Simulation summary

Crystal & Space group & Case & observed & Functional & Calculated minimum direct band gap [eV] \\
\hline
AgBiO₂ & P4mm, no. 99 & 1.5 GPa & - & HSE06 hybrid DFT & 1.492 \\
C & Fd-3m, no. 227 & - & smallest direct gap 7.4 eV (diamond, single crystal, 300 K, type IIa, optical) & GW (G₀W₀@PBE) & 7.371 \\